* aqueous [Ga(C6H5O3)(H2O)4]²⁺ ion, octahedral, singlet, ligand bound by 1 carbonyl O and 1 phenolic O; ligand, in any protonation state: maltolate: ωB97M-V/SMD//B3LYP-D4 with no outer waters Wiberg bond order from Ga to the ligand's phenolic O 0.52, Wiberg bond order from Ga to the ligand's carbonyl O 0.45, lowest Wiberg index between gallium and an aqua ligand 0.36, largest Wiberg index between gallium and any aqua ligand 0.38